Calculated properties

| Crystal | Symmetry | Case | Method | Remark | Result |
|---|---|---|---|---|---|
| cubic AuCuGaAl | F-43m, no. 216 | - | HSEsol+SOC | - | volume 14.7 Å³ per atom |
| tetragonal HfAu8 | I4/mmm, no. 139 | - | MACE-MPA-0 (machine-learned potential) | - | lowest optical phonon at the zone centre (negative if imaginary) 45.91 cm⁻¹ |
| monoclinic ScGaAl2As4 | C2/m, no. 12 | - | r²SCAN | - | density 5.087 g/cm³; mean distance to the nearest neighbour 2.614 Å; lattice constant a 12.54 Å; lattice constant b 3.751 Å; lattice constant c 6.590 Å; β of the conventional cell 99.36 ° |
| rhombohedral LiVSe2 | R3m, no. 160 | biaxial ε∥ = +0.75%, (0001) plane | HSE06 | - | volume 16.7 Å³ per atom |
| hexagonal PuRhAl | P-62m, no. 189 | - | HISS | not the ground state | theoretical band gap 0.00 eV |
| Ba2UNiO6 | Fm-3m | - | r²SCAN | - | volume 14.4 Å³ per atom |
| tetragonal Ba2Al2O5 | P4/mmm, no. 123 | - | SevenNet-0 (machine-learned potential) | - | bulk modulus 127 GPa |
| tetragonal Y3PdAg2 | P4/mmm, no. 123 | - | PET-OMat-S (machine-learned potential) | - | formation energy -0.52 eV per atom |
| tetragonal Pd7In | I4/mmm, no. 139 | -1.5% uniaxial deformation along [001] | r²SCAN | - | lattice constant a 3.978 Å; lattice constant c 15.63 Å; density 11.54 g/cm³; mean distance to the nearest neighbour 2.776 Å; shortest distance from In to its first shell of neighbours 2.803 Å; longest distance from In to its first shell of neighbours 2.813 Å |
| rhombohedral CdRhCl6 | R-3, no. 148 | - | PBEsol | - | density of states within about 0.2 eV of the Fermi level 0.715 states/eV per atom |
| Ta2Ni3PdAu2 | C222 | - | EAM (force field) | - | volume 14.8 Å³ per atom |
| tetragonal HfTi2Cu | P4/mmm, no. 123 | - | HSE06 | - | density of states within about 0.2 eV of the Fermi level 0.471 states/eV per atom; mean Fermi velocity 3.197 10⁵ m/s |